Calculated properties

| Crystal | Space group | Theory | Mean distance from the S site to its 10 nearest neighbours [Å] |
|---|---|---|---|
| K$_2$H$_2$S | C2/c | HSE06 | 3.240 |